Simulation summary

| formula | symmetry | case | functional | remark | result |
|---|---|---|---|---|---|
| gas-phase dissociation TaCl5(NHMe2)⁺ (in loosely held pieces) → TaCl4(NHMe2)⁺ + Cl | - | - | ωB97M-V//ωB97X-D3(BJ) | not checked against measurements | dissociation energy at 0 K 1.26 eV |
| amorphous HfO2 with 6.7 OH per nm² | - | reaction [C2H3O2]* + Ru(tmm)(CO)3 → [C2H3O2]Ru(tmm)(CO)2* + CO (Ru(tmm)(CO)3 = tricarbonyl(trimethylenemethane)ruthenium) at a full inhibitor layer of acetic acid (bound by AcOH + OH* → C2H3O2* + H2O; 6.7 per nm²), less one molecule per cell,, 1.19 nm² cell | optB88-vdW//r²SCAN+rVV10 | not checked against measurements; one patch of a glass that a learned potential made | reaction energy (from the separated reactants to the adsorbed products) 0.32 eV; reaction energy (from the separated reactants to the separated products) 0.57 eV |
| Langmuir–Hinshelwood step BH3* + Cl* → BH2* + HCl* on the (111) surface of Rh precovered with 4.0 Cl per nm² | - | 1.01 nm² surface supercell | harmonic transition-state theory on r²SCAN+rVV10//rev-vdW-DF2 | the same calculation in rev-vdW-DF2 missed its lab check on clean surfaces' barriers; an adsorbed state may be short-lived; only an estimate, as no saddle converged; the slab's lower magnetic state isn't used | log10 of the backward rate constant in s⁻¹ (300 °C, per site at unit coverages) 11.6 |
| adsorbate-free anatase TiO2(101) | - | ordered monolayer of the carboxylic acid C13H26O2 (R-COOH → RCOO* + H*, R = dodecyl, H* on a surface anion), 5.17 molecules/nm², 2 per cell | r²SCAN+rVV10 on rev-vdW-DF2 geometries | this kind of calculation missed its lab check; such changes were mostly too negative | change in work function on coating (the step in the vacuum level, with no band bending) -1.00 eV |
| clean (111) facet of Cu | - | reaction Ru(EtCp)2 → C14H17Ru* + H* (by C-H scission; Ru(EtCp)2 = bis(ethylcyclopentadienyl)ruthenium) at a full inhibitor layer of CF3COOH (bound by CF3COOH → C2O2F3* + ½ H2; 6.1 per nm²), less one molecule per cell,, 1.48 nm² slab cell, gas phase at 10 Pa | transition-state theory on optB88-vdW//r²SCAN+rVV10 | not checked against measurements; with estimated vibrations | log10 of the reverse rate constant in s⁻¹ (250 °C) 11.7; log10 of the reaction probability per collision (250 °C) -6.3 |
| α-cristobalite SiO2(101) surface with 4.9 single silanol groups per nm² | - | C atom (in C6H19N3Sb; bonded to 3 H and N; C-N 1.48 Å; one of 2 alike) of reacted Sb(NMe2)3 (turned into C6H19N3Sb (with H from the slab, on O)), 0.61 nm⁻² coverage | HSE06 ΔSCF on r²SCAN+rVV10 geometries | its lab check passed, but had no case like this; other products may be lower; less sure, as electrons probably drifted into a level that the hole pulls down | core-level C 1s binding energy (from the vacuum level of the adsorbate-free surface, calibrated to one measured line) 291.79 eV |
| solution-phase reaction H3PO4 + SiH(OH)2(NHSiH3) → SiH3(NH2) + P(O)(OH)2(OSiH(OH)2) with water as the solvent | - | undissociated solutes at 1 mol L⁻¹ in pure water, no explicit solvent molecules | PBE0-D3(BJ)/SMD//B3LYP-D4 | checked against only a few measurements | Gibbs energy of reaction at 25 °C -27.8 kJ/mol |
| SiHI on the Ru/Si-terminated CsCl-type RuSi(110) surface | - | - | rev-vdW-DF2 | this method missed its lab check | formation energy (against SiH4(g), HI(g) and H2(g)) -1.83 eV |
| clean (0001) facet of Ru | - | inhibitor layer of benzenethiol (bound by PhSH → C6H5* + S* + ½ H2), in-plane cell area 1.57 nm², areal density of 0.6 molecules/nm² | r²SCAN+rVV10 | the first product reacted further; this form may be reached only by further steps | fraction of the surface covered by the molecules' van der Waals spheres 0.29; diameter of the widest opening 8.1 Å; mean height of the molecules' top atoms above the surface 2.7 Å |
| α-Ga2O3 | R-3c, rhombohedral | P incorporated on the O sublattice, best-case growth conditions for incorporation, μ_P = -0.71 eV and μ_O = -3.23 eV with the elemental standard states as zero | r²SCAN with HSE06 band edges | an unsure finite-size correction; not checked against measurements | formation energy with Fermi level at valence band top (charge +7) -12.73 eV; formation energy with Fermi level at valence band top (charge +5) -9.17 eV; formation energy with Fermi level at valence band top (charge +4) -6.78 eV; formation energy with Fermi level in mid gap 2.42 eV |
| the reaction CH2OH* → CH2* + OH* on Mo(111) | - | - | rev-vdW-DF2 | this method missed its lab check | activation barrier from the adsorbed reactant 0.38 eV |
| vacant O site near the junction of Si4O5N2 with the (001) surface of Si | - | 0.3 Å into the amorphous Si4O5N2 from interface 1, total charge 0, reaction: Si-Si + HF → Si-F + H-Si | r2SCAN meta-GGA | one path at one site in one model; the reactants have a lower arrangement; not checked against measurements | energy of the initial state relative to the neutral site alone and HF in the gas 0.77 eV |